Computed values

[hybrid DFT (HSE06)] ordered Sc0.125Al0.875N in Cm, Ta_Al, ordered-alloy cell, site 2a, N coordination number 4, mean interatomic distance to these N atoms 1.91 Å (remark: spin-orbit coupling matters here, and is left out; less sure for a partly filled d or f shell; a charge may not be stable; the host's gap may be too narrow): ε(−/2−) − E_v = 5.33 eV, E_c − ε(−/2−) = 0.04 eV
[hybrid DFT (HSE06)] Ge, La_Ge (remark: an unsure finite-size correction; spin-orbit coupling matters here, and is left out; less sure for a partly filled d or f shell; this method missed its lab check): ε(+/−) − E_v = 0.40 eV, E_c − ε(+/−) = 0.36 eV
[r2SCAN+rVV10 + SOC] adsorbed platinum atom on freestanding single-layer arsenene (β phase) (remark: depends on the cell's size; such values missed their lab check): ε(−/2−) − E_v = 2.29 eV, E_c − ε(−/2−) = -0.50 eV, ε(-1/-2) vs. vacuum = -3.25 eV
[DFT (r2SCAN)] monoclinic HfO2, Cd_Hf, net spin moment: 1 μB for charge +1, 0 μB for charge 0 (remark: the same atoms are lower as another defect; this method missed its lab check): ε(+/0) − E_v = 0.06 eV, E_c − ε(+/0) = 4.52 eV
[hybrid DFT (HSE06)] an adatom of Bi on free-standing monolayer 2H-MoTe2 (remark: the defect holds the carrier little better than the perfect sheet does; such values missed their lab check): ε(0/−) − E_v = 1.65 eV, E_c − ε(0/−) = -0.08 eV, ε(0/-1) vs. vacuum = -3.57 eV
[HSE06 + a hydrogenic model with r2SCAN's band mass] 2H-WS2 in P63/mmc, K_i (remark: a lower state may be missing; this method missed its lab check): ε(+/0) − E_v = 1.51 eV, E_c − ε(+/0) = 0.08 eV
[HISS] Si, Cl_Si, net spin moment: 1 μB for charge +2, 0 μB for charge +1 (remark: the spin is unsure; may be a broken-symmetry spin state; this method missed its lab check): ε(2+/+) − E_v = 0.27 eV, E_c − ε(2+/+) = 1.15 eV
[hybrid DFT (HSE06)] zircon-type ZrSiO4, V_Zr-H_i pair, lowest-energy structure taken separately for each charge (remark: not checked against measurements): ε(−/3−) − E_v = 1.86 eV, pressure coefficient of ε(-1/-3) − E_V = 14 meV/GPa, pressure coefficient of E_C − ε(-1/-3) = 13 meV/GPa
[r2SCAN with HSE06 band edges] AlN, Mn_i (remark: a lower state may be missing; less sure for a partly filled d or f shell; an unsure finite-size correction; the host's gap may be too narrow): ε(3+/2+) − E_v = 0.93 eV, E_c − ε(3+/2+) = 4.67 eV
[DD-RSH-CAM] CaF2 in Fm-3m, Si on F's site (remark: the host's gap may be too wide): ε(3+/2+) − E_v = 8.35 eV, E_c − ε(3+/2+) = 4.99 eV, ε(2+/+) − E_v = 8.74 eV, E_c − ε(2+/+) = 4.60 eV, ε(+/−) − E_v = 9.66 eV, E_c − ε(+/−) = 3.68 eV
[hybrid DFT (HSE06)] ordered Hf0.5Zr0.5O2 in Pc, V_O-H_i pair, alloy with ordered site occupancies, energetically preferred defect structure taken separately for each charge (remark: its two charges lie on unlike sites or axes; not checked against measurements): ε(−/2−) − E_v = 5.20 eV, pressure coefficient of ε(-1/-2) − E_V = 10 meV/GPa, pressure coefficient of E_C − ε(-1/-2) = 1 meV/GPa
[DFT (r2SCAN)] monoclinic ZrO2 in P21/c, Cl on O's site next to a vacancy of Zr, in its lowest form at each charge (remark: its two charges lie on unlike sites or axes; not checked against measurements): ε(−/3−) − E_v = 1.24 eV, pressure coefficient of ε(-1/-3) − E_V = 28 meV/GPa, pressure coefficient of E_C − ε(-1/-3) = -27 meV/GPa
[hybrid DFT (HSE06)] free-standing 1T-PtSe2 monolayer with Br at the Se site (remark: such values missed their lab check): ε(+/0) − E_v = 0.93 eV, E_c − ε(+/0) = 1.05 eV, ε(+1/0) vs. vacuum = -5.21 eV, ε(0/−) − E_v = 1.84 eV, E_c − ε(0/−) = 0.14 eV, ε(0/-1) vs. vacuum = -4.29 eV
[hybrid DFT (HSE06)] free-standing 1T-HfS2 monolayer with B at the S site (remark: one charge is never the lowest in HSE06 (negative U); such values missed their lab check): ε(−/2−) − E_v = 2.19 eV, E_c − ε(−/2−) = -0.01 eV, ε(-1/-2) vs. vacuum = -4.87 eV
[DFT (r2SCAN)] InP, Au_In, net spin moment: 2 μB for charge 0, 1 μB for charge -1 (remark: the spin is unsure; this method missed its lab check): ε(0/−) − E_v = 0.36 eV, E_c − ε(0/−) = 0.67 eV
[hybrid DFT (HSE06)] 4H-SiC, Re_Si, at a hexagonal (h) Si lattice site, total spin moment 1 μB in the 0 charge state and 0 μB in the -1 charge state: ε(0/−) − E_v = 2.64 eV, E_c − ε(0/−) = 0.50 eV
[DD-r2SCAN] zinc-blende Si0.5Ge0.5 in F-43m, V_Si, ordered alloy, total magnetic moment 1 μB for q = +1 and 0 μB for q = 0 (remark: the spin is unsure): ε(+/0) − E_v = 0.14 eV, E_c − ε(+/0) = 0.96 eV
[dielectric-dependent range-separated hybrid r2SCAN] an adatom of Sb on free-standing monolayer 1T-PtS2 (remark: a charge is only barely stable; such values missed their lab check): ε(2+/+) − E_v = 0.00 eV, E_c − ε(2+/+) = 3.16 eV, ε(+2/+1) vs. vacuum = -7.26 eV
[G₀W₀@r2SCAN + r2SCAN relaxation energies] rhombohedral BaTiO3 in R3m, Cu_Ba (remark: less sure for a partly filled d or f shell; the host's gap is unsure; not converged with the cell's size; not checked against measurements): ε(+/0) − E_v = 1.34 eV
[G₀W₀@r2SCAN + r2SCAN relaxation energies] GaN, As_i (remark: a lower state may be missing; the host's gap may be too narrow; not converged with the cell's size; not checked against measurements): ε(0/−) − E_v = 2.92 eV
[r2SCAN with HSE06 band edges] sapphire (Al2O3), Zn_i (remark: a lower state may be missing; the host's gap may be too narrow): ε(2+/0) − E_v = 6.68 eV, E_c − ε(2+/0) = 1.43 eV, ε(0/2−) − E_v = 7.68 eV, E_c − ε(0/2−) = 0.43 eV
[r2SCAN+rVV10] adsorbed Al atom (Al_ad) on free-standing monolayer 1T-HfSe2 (remark: a shallow level, mostly set by the cell's size; depends on the cell's size; such values missed their lab check): ε(+/0) − E_v = 0.75 eV, E_c − ε(+/0) = 0.21 eV, ε(+1/0) vs. vacuum = -5.15 eV
[PBEsol on r2SCAN geometries] Cu_i in amorphous Al2SiO5, mean of per-cell minimum-energy sites (remark: not checked against measurements; a learned potential made the glass): ε(2+/+) − E_v = 0.28 eV, ε(+/−) − E_v = 3.02 eV
[r2SCAN with HSE06 band edges] LiNbO3-type LiTaO3, N_i (remark: a lower state may be missing; the host's gap is unsure): ε(−/3−) − E_v = 4.14 eV, E_c − ε(−/3−) = 1.30 eV
[r2SCAN+rVV10 with HSE06 band edges] zinc-blende InAs in F-43m, Ir on In's site (remark: spin-orbit coupling matters here, and is left out; less sure for a partly filled d or f shell; a charge may not be stable; this method missed its lab check): ε(2+/+) − E_v = 0.12 eV, E_c − ε(2+/+) = 0.30 eV
[DD-RSH-CAM] α-Ga2O3, Mo_i (remark: a lower state may be missing; less sure for a partly filled d or f shell; an unsure finite-size correction; the host's gap may be too wide; the guest may have taken a host atom's site; this method missed its lab check): ε(6+/5+) − E_v = 1.90 eV, E_c − ε(6+/5+) = 4.00 eV
[r2SCAN with HSE06 band edges + a hydrogenic model with r2SCAN's band mass] rutile SnO2 in P42/mnm, Ta_i (remark: a lower state may be missing; spin-orbit coupling matters here, and is left out; less sure for a partly filled d or f shell; an unsure finite-size correction; the host's gap may be too narrow): ε(3+/2+) − E_v = 2.63 eV, E_c − ε(3+/2+) = 0.22 eV
[hybrid DFT (HSE06)] InGaZnO4 in P2/m, Si_Ga-V_O pair, cation-ordered structure, O site coordinated by 1 Ga + 3 In (mean distance 2.15 Å), total magnetic moment 0 μB for q = +3 and 1 μB for q = +2 (remark: one charge is never the lowest (negative U); the pair isn't bound at some charges): ε(3+/2+) − E_v = 2.71 eV, E_c − ε(3+/2+) = 0.31 eV
[hybrid DFT (HSE06)] alpha-quartz SiO2 in P3221, Sb on Si's site, net spin 0 μB at charge +1 and 1 μB at charge 0: ε(+/0) − E_v = 3.66 eV, E_c − ε(+/0) = 4.17 eV
[r2SCAN+rVV10 on r2SCAN geometries] amorphous BN (sp²-bonded) containing one interstitial Ca atom, mean of per-cell minimum-energy sites (remark: not checked against measurements; the glass is a bond-switching model; the guest binds to a flaw of the glass in some cells; a charge between them is left out, as it didn't stay on the guest): ε(2+/0) − E_v = 0.87 eV
[hybrid DFT (HSE06)] fluorite CeO2, B_Ce (remark: r2SCAN misplaces the host's 4f levels; the host's gap may be too narrow; not checked against measurements): ε(3+/−) − E_v = 1.65 eV, E_c − ε(3+/−) = 1.98 eV
[r2SCAN+rVV10] free-standing 1T-SnS2 monolayer with As at the Sn site (remark: such values missed their lab check): ε(+/0) − E_v = 0.52 eV, E_c − ε(+/0) = 1.44 eV, ε(+1/0) vs. vacuum = -6.60 eV, ε(0/−) − E_v = 1.27 eV, E_c − ε(0/−) = 0.69 eV, ε(0/-1) vs. vacuum = -5.85 eV